compound; symmetry; system; method; result
Nb2C; Pnma; (001) surface; r2SCAN+rVV10; electron work function 3.77 eV
AgPt2Se3; P-3m1; -; r2SCAN; formation enthalpy -0.38 eV atom⁻¹
rhombohedral F3 Li4; R-3m; -; r2SCAN+D4; "G 26 GPa; elastic modulus (E) 68 GPa"
(0001)-oriented rhombohedral Ag1 Al3 Cs2 F12 surface; R-3m; atoms: as cut; band alignment in G0W0 (on r2SCAN's bands); "G0W0 ionization potential 6.75 eV; G0W0 electron affinity -1.22 eV"
NbW7; P4/mmm; (102) surface; r2SCAN; γ_surf 3.65 J/m^2
hexagonal Ge1 N2 Ti4; P6₃/mmc; -; r2SCAN; "crystal density 5.52 g/cm³; cohesive energy 5.97 eV atom⁻¹; D(EF) 0.52 per eV per atom"
tetragonal C2 Hf1 Zr1; P4/mmm; -; r2SCAN; magnetization M 0.00 μ_B/atom
(01-18)-oriented rhombohedral N3 Sc4 surface; R-3m; -; the study of adsorption in HSE06 (starting from r2SCAN's structures); adsorption energy E_ads of H at the HSE06 level -0.57 eV